First-principles data

Task: estimate the PBE result for a sheet of HfNCl (Pmmn) (2 layers).
Answer: electron affinity 3.94 eV

Task: estimate the HSE06 result for the (100) ordered Sn0.25Si0.25Ge0.5 surface (C2/m) (H-terminated 20.5 Å slab).
Answer: electron affinity 3.96 eV

Task: estimate the optB88-vdW result for a sheet of GeSb2Te4 (R3m) (1 layer) (remark: doubtful).
Answer: electron affinity 4.40 eV

Q: What does PBE give for the (10-10) 2H delafossite AuAlO2 surface (10.2 Å slab)?
A: The electron affinity is 4.61 eV.